Simulation summary

According to r2SCAN ΔSCF on r2SCAN+rVV10 geometries, a surface Ti atom (bonded to 5 N, and to I of the adsorbate; level with the adsorbate-free surface's top heavy atom; one of 4 alike) beside intact adsorbed SiI4 on clean TiN(100) surface (coverage 0.86 per nm²) (remark: its lab check passed, but had no case like this; partly dissociated, with a bond stretched by over 18%; its calibration, in a metal, may not carry over; at best metastable, as a reacted form is lower) has a binding energy of the Ti 2p3/2 photoemission line (zero at the Fermi level, calibrated using one measured line) of 455.06 eV.

According to PBEsol ΔSCF on r2SCAN+rVV10 geometries, a surface Ti atom (bonded to 6 O; 1.5 Å below the adsorbate-free surface's top heavy atom) beside intact adsorbed SiH2Cl2 on hydroxylated anatase TiO2(001) at a terminal OH coverage of 4.7 nm⁻² (coverage 0.78 per nm²) (remark: its lab check passed, but had no case like this; the real surface's full reconstruction is left out; partly dissociated, with a bond stretched by over 18%; its calibration, in a metal, may not carry over; less sure for a transition metal in a compound) has a binding energy Eb of the titanium 2p3/2 level with respect to the vacuum level of the surface without adsorbates (calibrated to one measured line) of 462.90 eV.

At the PBEsol ΔSCF on r2SCAN+rVV10 geometries level, a Ti atom (bonded to 4 Cl, and to 2 O of the surface) of intact adsorbed TiCl4 on (OH + H)/AlN(10-10) (one Al-OH bond per top Al, one N-H bond per top N) (coverage 1.08 per nm²) (remark: its lab check passed, but had no case like this; the surface is metastable, as it has a lower form; its calibration, in a metal, may not carry over; less sure, as electrons probably drifted into a level that the hole pulls down; less sure for a transition metal in a compound) shows a binding energy Eb of the titanium 2p3/2 level with respect to the vacuum level of the surface without adsorbates (calibrated to one measured line) of 462.62 eV.

At the PBEsol ΔSCF on r2SCAN+rVV10 geometries level, a surface Ti atom (bonded to 8 Si, and to C and Co of the adsorbate; 0.1 Å below the adsorbate-free surface's top heavy atom) beside reacted Co(CO)3(NO) (split into C3CoO3 (on Si and Ti), N (on Si and Ti) and O (on Si and Ti)) on clean C54-TiSi2(001) (coverage 0.64 per nm²) (remark: its lab check passed, but had no case like this; the thin slab distorts; the surface is metastable, as it has a lower form; its calibration, in a metal, may not carry over; other products may be lower) shows a binding energy of the Ti 2p3/2 photoemission line (zero at the Fermi level, calibrated using one measured line) of 453.86 eV.